According to rev-vdW-DF2, the bond scission step c-[C(CHC)CCCHCH]* → c-[CCCCHCH]* + CHC* on Ru(101̄5) (remark: not checked against measurements) has a reaction energy (each species adsorbed separately) of 0.10 eV.
At the rev-vdW-DF2 level, the reaction of adsorbed MoO₂Br₂ with adsorbed SiH₃ to form adsorbed MoO₂Br and SiH₃Br on Mo(111) (remark: this method puts whole depositions too far uphill) shows a reaction energy (each species adsorbed separately) of 1.58 eV.